DFT results

Calculations on an ordered monolayer of the sulfonic acid C8H18O3S (R-SO3H → RSO3* + H*, R = octyl, H* on a surface anion) on bare monoclinic ZrO2(001) (2.48 molecules per nm², 2 per cell) with BEEF-vdW on rev-vdW-DF2 geometries (remark: not checked against measurements; the surface may rebuild to a lower form; includes a rearrangement of the surface) yield a reaction energy per molecule relative to the uncoated surface and gas-phase molecules (negative = favorable) of -2.72 eV.
Calculations on an O atom (bonded to 1 In, 1 Ga and 2 Zn; 3.31 Å from the defect) at interstitial H (charge +1; as a hydroxyl; nearest metals Ga at 2.6 Å, Zn at 2.6 Å, In at 2.7 Å, In at 2.7 Å and In at 2.7 Å) in amorphous mixed oxide of indium, gallium and zinc in the atomic proportions 2:3:1 with LAK on r2SCAN geometries (remark: such values missed their lab check; a learned potential made the glass; the structure isn't a minimum in HSE06; includes a lasting rearrangement of the glass) yield a NQCC C_Q for ¹⁷O of -4.23 MHz.
Calculations on In on the Cu sublattice at the Σ5 (310)[001] symmetric tilt GB of θ-phase CuAl$_2$ (substitutional solute on the Cu sublattice at the boundary plane, 0.91 nm²/solute) with r²SCAN (remark: not checked against measurements) yield a segregation energy relative to a substitutional site in bulk CuAl$_2$ (negative = favorable segregation) of -0.19 eV.
With r²SCAN, we obtain for As-site-doped BAs (F-43m) with 5.7×10²⁰ O atoms per cm³ (1.56% of that sublattice) (periodic neutral dopants on C$_{2v}$ sites, pristine r2SCAN cell, no SOC) (remark: not checked against measurements; another form is close in energy, and other methods may prefer it) a magnetic moment per dopant atom of 1 μB, a site-projected magnetic moment of O of 0.03 μB and a spin moment on the atoms adjacent to O of 0.41 μB.
Calculations on the band of the Ru-N stretch of NH bonded to Ru and Si (mixed with the skeletal bend at Si bonded to four N; one mode per cell) at the reacting site after the step N-H* + Ru(EtCp)(dmpd) → N-Ru(EtCp)* + Hdmpd (dmpd = 2,4-dimethylpentadienyl) on β-Si$_3$N$_4$(0001) with NH$_2$ and NH coverages of 6.0 and 6.0 nm⁻² (A$_{cell}$ = 1.5 nm²) with r2SCAN+rVV10 (remark: the product may have lower forms) yield an average interatomic distance in the bonds that stretch of 1.938 Å and a longitudinal Cartesian force constant between the bonded atoms of 14.0 eV/Å².
Calculations on the reaction Co(Me-amd)2(g) + 2 SiH3CH3(g) → CoSi2(s) + 2 CH3CHNCH3(g) + C2H4(g) + 2 HCN(g) + 5 H2(g) (Me-amd: N,N'-dimethylacetamidinate) with RPBE//rev-vdW-DF2 (remark: this method missed its lab check, putting depositions too far uphill) yield a reaction energy from total electronic energies of 2.29 eV, a Gibbs free energy change at 200 °C for gaseous reactants and products each at 1 bar of -2.67 eV, a Gibbs free energy change at 300 °C for gaseous reactants and products each at 1 bar of -3.54 eV and a Gibbs free energy change at 400 °C for gaseous reactants and products each at 1 bar of -4.42 eV.
Calculations on a Li–Mg defect pair (Li$_\text{Ga}$–Mg$_\text{Ga}$) in wurtzite GaN (total spin moment of 1 μB in the 0 charge state and 2 μB in the -1 charge state, with a metastable structure in the -1 charge state) with r²SCAN (remark: the spin is unsure; such values missed their lab check) yield a structural relaxation energy of the q = 0 state from the atomic positions of the q = -1 state of 0.96 eV, a Huang–Rhys factor in charge state 0, starting from the geometry of charge state -1 of 35, an effective phonon energy ħΩ in charge state 0, along the 0/-1 configuration coordinate of 24 meV, an effective phonon energy ħΩ in charge state -1, along the 0/-1 configuration coordinate of 26 meV and a PL FWHM (0 K, hole capture, initial charge -1) of 0.41 eV.
Calculations on Ni segregated at the Σ7 (321)[-111] symmetric tilt grain boundary in fcc Cu (Γ = 1/0.96 atoms/nm²) with RPBE (remark: only its sign in r2SCAN was checked against measurements) yield a change in Griffith work of interfacial separation per solute atom (Rice-Wang, negative if embrittling), solute at the energetically preferred site on either fracture surface of -0.01 eV.